Computed values

Within PET-MAD (a learned potential, unrelaxed), Sn for Si in plane 1 (site 1, with 3 Ti and 3 Si as neighbours) at a contact of amorphous Ti0.50Si0.50 on Si, sample 11 is found to have a segregation energy from the bulk of -0.489 eV.
Se for Si in plane 1 (site 4, with 4 Ti, 1 Ge and 2 Si as neighbours) at a contact of amorphous Ti0.50(Si,Ge)0.50 on Si0.5Ge0.5, sample 2 was studied in r2SCAN (VASP, relaxed), where its segregation energy from the bulk equals -1.65 eV, its shift of the electron barrier equals -0.0572 eV and its volume added by the dopant equals 15.3 Å³.
S replacing Ge in layer 1 at an amorphous Ti0.50(Si,Ge)0.50 contact to Si0.5Ge0.5 (sample 2, site 3, nearest neighbours: 3 Ti, 2 Ge, 1 Si) was studied in r2SCAN (VASP, relaxed), where its segregation energy from the bulk equals -2.08 eV, its shift of the electron barrier equals 0.105 eV and its volume added by the dopant equals 4.48 Å³.
B for Si in plane 1 (site 1, with 4 Si as neighbours) at a contact of amorphous Ti0.50Si0.50 on Si, sample 8 was studied in PET-MAD (a learned potential, unrelaxed), where its segregation energy from the bulk equals -0.275 eV.
Within PET-MAD (a learned potential, unrelaxed), P for Ge in the film (site 5, with 3 Ti, 1 Ge and 1 Si as neighbours) at a contact of amorphous Ti0.50(Si,Ge)0.50 on Si0.5Ge0.5, wide sample 10 is found to have a segregation energy from the bulk of -0.859 eV.
Within r2SCAN (VASP, relaxed), Si-site B at the junction of amorphous Ti0.33(Si,Ge)0.67 with Si0.5Ge0.5 (sample no. 4, layer 5, site no. 1, local environment: 1 Ge, 3 Si) is found to have a segregation energy from the bulk of -0.284 eV, a shift of the electron barrier of 0.962 eV and a volume added by the dopant of -11.4 Å³.
the P-for-Si substitution at plane 4, site 4 (4-fold coordinated by Si) in a-Ti0.50Si0.50-on-Si contact sample 14 was studied in r2SCAN (VASP, relaxed), where its segregation energy from the bulk equals -0.236 eV, its shift of the electron barrier equals -0.452 eV and its volume added by the dopant equals 0.473 Å³.
Si-site Ga at the junction of amorphous Ti0.50(Si,Ge)0.50 with Si0.5Ge0.5 (sample no. 4, layer 3, site no. 1, local environment: 3 Ge, 1 Si) was studied in HSE06 with spin–orbit coupling, where its segregation energy from the bulk equals -0.853 eV and its shift of the electron barrier equals 0.318 eV.
Within HSE06 with spin–orbit coupling, the As-for-Si substitution at plane 2, site 1 (4-fold coordinated by Si) in a-Ti0.50Si0.50-on-Si contact sample 15 is found to have a segregation energy from the bulk of -0.559 eV and a shift of the electron barrier of -0.340 eV.
Within HSE06 with spin–orbit coupling, As_Si at the a-Ti0.50(Si,Ge)0.50/Si0.5Ge0.5 interface (wide sample 2, layer 5, site 1, nearest neighbors: 1 Ge, 3 Si) is found to have a segregation energy from the bulk of -0.645 eV and a shift of the electron barrier of -0.511 eV.
Within PET-MAD (a learned potential, unrelaxed), the Si/amorphous Ti0.50Si0.50 interface (sample 5) with In in place of Si at site 4 of layer 3 (neighboring atoms: 1 Ti and 4 Si) is found to have a segregation energy from the bulk of -0.749 eV.